| Formula | Space group | Case | Functional | Result |
|---|---|---|---|---|
| Ir4Pt6Ni2CuAu3 | P1 | on the lattice of Co4Pt6Ni2CuAu3 | DFT (PBEsol) | mean distance to the nearest neighbour 2.593 Å; mean distance from the Ir site to its 12 nearest neighbours 2.646 Å |
| In3GaTe2S2 | F222 | at 6 GPa | r2SCAN meta-GGA | mean distance to the nearest neighbour 2.737 Å |
| AlBNP | C2/m, No. 12 | on the lattice of GaBNP | r2SCAN+rVV10 | mean distance to the nearest neighbour 1.652 Å; mean distance from the Al site to its 2 nearest neighbours 1.852 Å |
| CdHg4S3Se2 | R3m, No. 160 | on the lattice of Pb4CdS3Se2 | r2SCAN meta-GGA | mean distance to the nearest neighbour 2.510 Å; mean distance from the Hg site to its 6 nearest neighbours 3.120 Å |